* an adlayer of CH2CHCH2 on Mo(321), 1.11 nm² cell: r²SCAN+rVV10//rev-vdW-DF2 (remark: a forced packing, past saturation) mean formation energy per adsorbate (8.1 per nm², against CH4(g) and H2(g)) 3.06 eV
* CHC-covered Al/Co-terminated CoAl(110), lateral cell area: 0.91 nm²: optB88-vdW//rev-vdW-DF2 (remark: not checked against measurements) mean formation energy per adsorbate (1.1 per nm², against CH4(g) and H2(g)) 2.46 eV, mean formation energy per adsorbate (4.4 per nm², against CH4(g) and H2(g)) 2.32 eV, mean formation energy per adsorbate (5.5 per nm², against CH4(g) and H2(g)) 2.56 eV, mean formation energy per adsorbate (6.6 per nm², against CH4(g) and H2(g)) 2.73 eV, mean formation energy per adsorbate (7.7 per nm², against CH4(g) and H2(g)) 3.01 eV, mean formation energy per adsorbate (8.8 per nm², against CH4(g) and H2(g)) 3.27 eV
* an adlayer of atomic H on Si-terminated MnP-type RhSi(011) (axes b < a < c), 1.58 nm² cell: r²SCAN+rVV10//rev-vdW-DF2 (remark: not checked against measurements; lies above a mixture of thinner and denser layers in rev-vdW-DF2) mean formation energy per adsorbate (2.5 per nm², against H2(g)) -0.36 eV, mean formation energy per adsorbate (5.1 per nm², against H2(g)) -0.37 eV
* an adlayer of CHC on Al/Ir-terminated IrAl(110), 1.02 nm² cell: RPBE//rev-vdW-DF2 (remark: not checked against measurements) mean formation energy per adsorbate (6.8 per nm², against CH4(g) and H2(g)) 4.04 eV, mean formation energy per adsorbate (7.8 per nm², against CH4(g) and H2(g)) 4.15 eV, mean formation energy per adsorbate (8.8 per nm², against CH4(g) and H2(g)) 4.33 eV, mean formation energy per adsorbate (9.8 per nm², against CH4(g) and H2(g)) 4.50 eV
* O adlayer on the mixed Al/Rh-terminated RhAl(110) surface, lateral cell area: 1.01 nm²: r²SCAN+rVV10//rev-vdW-DF2 (remark: not checked against measurements; the surface itself rearranges; at best metastable in rev-vdW-DF2; may be far too high, as forms that rebuild the surface were set aside) mean formation energy per adsorbate (15.8 per nm², against O2(g)) -2.66 eV
* layer of adsorbed SiCl on silicon-terminated CoSi2 (111), lateral cell area: 1.12 nm²: rev-vdW-DF2 (remark: not checked against measurements; the surface itself rearranges) mean formation energy per adsorbate (11.7 per nm², against SiH4(g), HCl(g) and H2(g)) -0.84 eV
* an adlayer of dmpd on Ru(0001), 1.59 nm² cell, dmpd: 2,4-dimethylpentadienyl: rev-vdW-DF2 (remark: not checked against measurements; lies above a mixture of thinner and denser layers in rev-vdW-DF2) mean formation energy per adsorbate (3.1 per nm², against CH4(g) and H2(g)) 5.39 eV
* CH3O-covered Ni/Si-terminated NiSi(111), lateral cell area: 1.16 nm²: optB88-vdW//rev-vdW-DF2 (remark: not checked against measurements; the surface itself rearranges) mean formation energy per adsorbate (8.6 per nm², against CH4(g), H2O(g) and H2(g)) 0.04 eV
* an adlayer of atomic O on Si-terminated hexagonal MoSi2(10-11), 1.07 nm² cell: RPBE//rev-vdW-DF2 (remark: not checked against measurements; the surface itself rearranges; at best metastable in rev-vdW-DF2) mean formation energy per adsorbate (20.6 per nm², against O2(g)) -2.99 eV
* HfSi(210) slab (bulk axes b < c < a) with a layer of N adatoms on its Si-terminated surface, lateral cell area: 1.07 nm²: r²SCAN+rVV10//rev-vdW-DF2 (remark: not checked against measurements; the surface itself rearranges; lies above a mixture of thinner and denser layers in rev-vdW-DF2; may be far too high, as forms that rebuild the surface were set aside) mean formation energy per adsorbate (15.0 per nm², against N2(g)) -1.26 eV
* adlayer of NiCp on Ni-terminated δ-Ni2Si(100) (axes b < a < c), lateral cell area: 1.05 nm²: optB88-vdW//rev-vdW-DF2 (remark: not checked against measurements) mean formation energy per adsorbate (1.0 per nm², against Ni(s), CH4(g) and H2(g)) 4.25 eV, mean formation energy per adsorbate (1.9 per nm², against Ni(s), CH4(g) and H2(g)) 4.30 eV, mean formation energy per adsorbate (3.8 per nm², against Ni(s), CH4(g) and H2(g)) 5.00 eV
* an adlayer of acac on Rh(211), 1.07 nm² cell, acac: acetylacetonate: r²SCAN+rVV10//rev-vdW-DF2 (remark: not checked against measurements; a forced packing, past saturation; the slab's lower magnetic state isn't used) mean formation energy per adsorbate (5.6 per nm², against CH4(g), H2O(g) and H2(g)) 6.25 eV
* layer of H adatoms on the Al-terminated (110) surface of Al3Ta, lateral cell area: 1.4 nm²: r²SCAN+rVV10//rev-vdW-DF2 (remark: not checked against measurements; the surface itself rearranges) mean formation energy per adsorbate (15.1 per nm², against H2(g)) -0.15 eV, mean formation energy per adsorbate (17.2 per nm², against H2(g)) -0.13 eV, mean formation energy per adsorbate (23.7 per nm², against H2(g)) -0.03 eV
* layer of adsorbed CN on silicon-terminated Mo3Si (110), lateral cell area: 1.35 nm²: RPBE//rev-vdW-DF2 (remark: not checked against measurements) mean formation energy per adsorbate (0.7 per nm², against CH4(g), NH3(g) and H2(g)) 3.09 eV, mean formation energy per adsorbate (5.9 per nm², against CH4(g), NH3(g) and H2(g)) 2.92 eV
* adlayer of atomic Si on Si/Ti-terminated C54-TiSi2(131) (axes a < b < c), lateral cell area: 1.11 nm²: optB88-vdW//rev-vdW-DF2 (remark: not checked against measurements; lies above a mixture of thinner and denser layers in rev-vdW-DF2) mean formation energy per adsorbate (3.6 per nm², against SiH4(g) and H2(g)) -0.46 eV, mean formation energy per adsorbate (5.4 per nm², against SiH4(g) and H2(g)) -0.34 eV
* CHC-covered Ru/Si-terminated RuSi(110) in the CsCl structure, lateral cell area: 0.97 nm²: optB88-vdW//rev-vdW-DF2 (remark: not checked against measurements; the surface itself rearranges) mean formation energy per adsorbate (11.3 per nm², against CH4(g) and H2(g)) 4.19 eV
* OH adsorbed on Al-terminated θ-CuAl2(001), lateral cell area: 1.46 nm²: optB88-vdW//rev-vdW-DF2 (remark: not checked against measurements; the surface itself rearranges; at best metastable in rev-vdW-DF2; may be far too high, as forms that rebuild the surface were set aside) mean formation energy per adsorbate (16.4 per nm², against H2O(g) and H2(g)) -1.45 eV
* an adlayer of NH on Hf/N-terminated HfN(100), 1.03 nm² cell: optB88-vdW//rev-vdW-DF2 (remark: not checked against measurements; at best metastable in rev-vdW-DF2; the program warned about an electronic state; may be far too high, as forms that rebuild the surface were set aside) mean formation energy per adsorbate (5.8 per nm², against NH3(g) and H2(g)) -0.39 eV
* SiH3 adsorbed on Si-terminated tetragonal WSi2(112), lateral cell area: 1.24 nm²: rev-vdW-DF2 (remark: not checked against measurements) mean formation energy per adsorbate (2.4 per nm², against SiH4(g) and H2(g)) -0.80 eV, mean formation energy per adsorbate (3.2 per nm², against SiH4(g) and H2(g)) -0.79 eV, mean formation energy per adsorbate (4.0 per nm², against SiH4(g) and H2(g)) -0.75 eV, mean formation energy per adsorbate (4.8 per nm², against SiH4(g) and H2(g)) -0.74 eV, mean formation energy per adsorbate (5.6 per nm², against SiH4(g) and H2(g)) -0.63 eV, mean formation energy per adsorbate (6.4 per nm², against SiH4(g) and H2(g)) -0.55 eV
* an adlayer of atomic Ti on Al-terminated γ-TiAl(110), 1.37 nm² cell: r²SCAN+rVV10//rev-vdW-DF2 (remark: not checked against measurements; lies above a mixture of thinner and denser layers in rev-vdW-DF2; the slab's lower magnetic state isn't used) mean formation energy per adsorbate (16.1 per nm², against Ti(s)) 0.14 eV
* layer of adsorbed SiH on the Si-terminated IrSi(011) slab (axes labelled so that b < a < c), lateral cell area: 1.57 nm²: rev-vdW-DF2 (remark: not checked against measurements; at best metastable in rev-vdW-DF2) mean formation energy per adsorbate (5.1 per nm², against SiH4(g) and H2(g)) -1.17 eV, mean formation energy per adsorbate (10.2 per nm², against SiH4(g) and H2(g)) -0.68 eV
* overlayer of P atoms on β-Mo2N(001) (mixed Mo/N termination), lateral cell area: 1.08 nm²: rev-vdW-DF2 (remark: not checked against measurements) mean formation energy per adsorbate (0.9 per nm², against PH3(g) and H2(g)) -2.51 eV, mean formation energy per adsorbate (3.7 per nm², against PH3(g) and H2(g)) -2.29 eV, mean formation energy per adsorbate (5.6 per nm², against PH3(g) and H2(g)) -2.04 eV, mean formation energy per adsorbate (9.3 per nm², against PH3(g) and H2(g)) -1.35 eV, mean formation energy per adsorbate (13.0 per nm², against PH3(g) and H2(g)) -0.98 eV, mean formation energy per adsorbate (16.7 per nm², against PH3(g) and H2(g)) -0.75 eV
* layer of Zr adatoms on Si-terminated ZrSi2(021) (lattice parameters c < a < b), lateral cell area: 0.92 nm²: r²SCAN+rVV10//rev-vdW-DF2 (remark: not checked against measurements; may include the slab's own magnetism) mean formation energy per adsorbate (9.8 per nm², against Zr(s)) -0.37 eV
* OH* on Ni(111), lateral cell area: 0.85 nm²: RPBE//rev-vdW-DF2 (remark: not checked against measurements; at best metastable in rev-vdW-DF2) mean formation energy per adsorbate (14.2 per nm², against H2O(g) and H2(g)) 0.64 eV, mean formation energy per adsorbate (15.3 per nm², against H2O(g) and H2(g)) 0.79 eV
* an adlayer of NH on N-terminated ε-TaN(10-11), 1.12 nm² cell: rev-vdW-DF2 (remark: not checked against measurements; the surface itself rearranges; a forced packing, past saturation; lies above a mixture of thinner and denser layers in rev-vdW-DF2) mean formation energy per adsorbate (14.3 per nm², against NH3(g) and H2(g)) 0.36 eV
* layer of adsorbed CN on aluminum-terminated RuAl (100), lateral cell area: 1.07 nm²: optB88-vdW//rev-vdW-DF2 (remark: not checked against measurements; the surface itself rearranges) mean formation energy per adsorbate (9.3 per nm², against CH4(g), NH3(g) and H2(g)) 2.23 eV
* an adlayer of C2H5 on Ir(111), 1.03 nm² cell: RPBE//rev-vdW-DF2 mean formation energy per adsorbate (6.8 per nm², against CH4(g) and H2(g)) 2.11 eV, mean formation energy per adsorbate (7.8 per nm², against CH4(g) and H2(g)) 2.38 eV, mean formation energy per adsorbate (8.7 per nm², against CH4(g) and H2(g)) 2.72 eV
* NH-covered Al/Ni-terminated NiAl(110), lateral cell area: 0.94 nm²: rev-vdW-DF2 (remark: not checked against measurements; the surface itself rearranges) mean formation energy per adsorbate (10.7 per nm², against NH3(g) and H2(g)) -0.24 eV, mean formation energy per adsorbate (12.8 per nm², against NH3(g) and H2(g)) -0.09 eV
* an adlayer of atomic O on Si-terminated NbSi2(10-12), 1.53 nm² cell: optB88-vdW//rev-vdW-DF2 (remark: not checked against measurements; the surface itself rearranges; at best metastable in rev-vdW-DF2; may be far too high, as forms that rebuild the surface were set aside) mean formation energy per adsorbate (21.5 per nm², against O2(g)) -3.67 eV
* layer of N adatoms on the Si-terminated (110) surface of Mo5Si3, lateral cell area: 1.01 nm²: rev-vdW-DF2 (remark: not checked against measurements; the surface itself rearranges; lies above a mixture of thinner and denser layers in rev-vdW-DF2) mean formation energy per adsorbate (9.9 per nm², against N2(g)) -0.51 eV, mean formation energy per adsorbate (11.9 per nm², against N2(g)) -0.66 eV, mean formation energy per adsorbate (13.9 per nm², against N2(g)) -0.75 eV, mean formation energy per adsorbate (16.9 per nm², against N2(g)) -0.64 eV
* CH* on Cu(111), lateral cell area: 0.9 nm²: r²SCAN+rVV10//rev-vdW-DF2 (remark: the surface itself rearranges) mean formation energy per adsorbate (6.7 per nm², against CH4(g) and H2(g)) 2.44 eV, mean formation energy per adsorbate (10.0 per nm², against CH4(g) and H2(g)) 2.64 eV